Computed values

r2SCAN predicts that rhombohedral Sc4Ir2Au [#166] has a formation enthalpy of -0.95 eV/atom.